First-principles data

formula	functional	areal energy density of the interface [J/m2]
cobalt monosilicide/silicon(111) metal-semiconductor junction, with interfacial H	r2SCAN	1.49
C<sub>49</sub>-TiSi<sub>2</sub>/InAlAs<sub>2</sub>(001) metal-semiconductor junction	r2SCAN	0.65